{"compound": "RuMn3Se8", "space_group": "R-3", "method": "optB88-vdW", "magnetic moment [Bohr magnetons per atom]": 0.26}
{"compound": "rhombohedral IrO3Ru", "space_group": "R3c, #161", "method": "PET-OMat-S (machine-learned potential)", "remark": "doubtful: it relaxed to a cell whose proportions differ from the given one's by over 8%", "single-crystal elastic constant C44 [GPa]": 128.4}
{"compound": "orthorhombic Mg2Pb3S4Se", "space_group": "Imm2, #44", "method": "PET-MAD-S 1.6 (machine-learned potential)", "wavenumber of the lowest-lying optical phonon at the Brillouin zone centre (negative if imaginary) [cm⁻¹]": -96.27}
{"compound": "trigonal CaH12I2O6", "space_group": "P321, #150", "method": "SevenNet-l3i5 (machine-learned potential)", "remark": "without LO-TO splitting", "highest-frequency Γ mode without LO–TO splitting [cm⁻¹]": 3507}